- bare Ru(0001), reaction Ru(EtCp)2 → C14H17Ru* + H* (by C-H scission; Ru(EtCp)2 = bis(ethylcyclopentadienyl)ruthenium) at a full inhibitor layer of pyridine (bound by pyridine → pyridine*; 2.5 per nm²), less one molecule per cell,, 1.57 nm² cell: rev-vdW-DF2//r2SCAN+rVV10 (remark: not checked against measurements) transition-state energy relative to the separated reactants 0.28 eV, activation barrier from the adsorbed state 1.34 eV, ΔE‡ shift of the TS level by the inhibitor (inhibited − uninhibited, best site on each) 2.12 eV, reaction energy from the separated reactants to the adsorbed products -0.12 eV
- amorphous SiO2 with 4.1 OH per nm², reaction [C6H14Si]H* + RuO4 → [C6H14Si]ORuO2(OH)* at a full inhibitor layer of butyl(dimethylamino)dimethylsilane (bound by SiMe2(nBu)(NMe2) + H* → SiC6H15* + C2H7N; 2.1 per nm²), less one molecule per cell,, 1.45 nm² cell: HSE06-D3(BJ)//r2SCAN+rVV10 (remark: not checked against measurements; one patch of a glass that a learned potential made; the slab has a lower form) transition-state energy relative to the separated reactants 0.58 eV, activation barrier from the adsorbed state 1.15 eV, reaction energy from the separated reactants to the adsorbed products -1.78 eV
- a-HfO<sub>2</sub> (6.7 OH/nm²), reaction [C6H6N]* + HfCp2Cl2 → Cl* + [C6H6N]Hf(C5H5)2Cl (HfCp2Cl2 = dichlorobis(cyclopentadienyl)hafnium) at a full inhibitor layer of aniline (bound by aniline + OH* → C6H6N* + H2O; 4.2 per nm²), less one molecule per cell,, 1.19 nm² cell: HSE06-D3(BJ)//r2SCAN+rVV10 (remark: not checked against measurements; from a constrained structure, not a true saddle; one patch of a glass that a learned potential made) transition-state energy relative to the separated reactants 1.22 eV, activation barrier from the adsorbed state 2.25 eV
- bare W(110), reaction SiH(NMe2)3 → SiH(NMe2)2* + NMe2* (SiH(NMe2)3 = tris(dimethylamino)silane) at a full inhibitor layer of butanethiol (bound by BuSH → C4H9* + S* + ½ H2; 2.7 per nm²), 1.48 nm² cell: rev-vdW-DF2//r2SCAN+rVV10 (remark: not checked against measurements; an unconfirmed saddle; the inhibitors move aside, over an unknown barrier) transition-state energy relative to the separated reactants 1.61 eV, activation barrier from the adsorbed state 2.41 eV, ΔE‡ shift of the TS level by the inhibitor (inhibited − uninhibited, best site on each) 3.34 eV
- a-Si<sub>3</sub>N<sub>4</sub>, reaction Si-N + NH3 → Si-NH2 + H-N of one molecule with one Si-N bond, at one 1.65 Å bond picked for a low transition state and for a low product, with the attacked Si bonded to 4 N, and the leaving N to 3 Si at angles of 118° and 132° to the bond: r2SCAN on r2SCAN+rVV10 geometries (remark: barely checked against measurements; a learned potential made the glass; probably about 0.2 eV too low, to judge by coupled cluster on molecules; the attacked bond doesn't fully break) transition-state energy relative to the gas-phase molecule and pristine glass 0.93 eV, activation barrier ΔE‡ referenced to the molecule's most stable precursor state at the bond 1.32 eV
- a-Al<sub>2</sub>O<sub>3</sub> (7.2 OH/nm²), reaction O-[C4H12NSi]* + MoF6 → O-MoF5* + [C4H12NSi]F at a full inhibitor layer of bis(dimethylamino)dimethylsilane (bound by SiMe2(NMe2)2 + H* → SiC4H12N* + C2H7N; 1.8 per nm²), less one molecule per cell,, 1.11 nm² cell: optB88-vdW//r2SCAN+rVV10 (remark: not checked against measurements; from a constrained structure, not a true saddle; one patch of a glass that a learned potential made; the slab has a lower form) transition-state energy relative to the separated reactants -0.05 eV, activation barrier from the adsorbed state 1.05 eV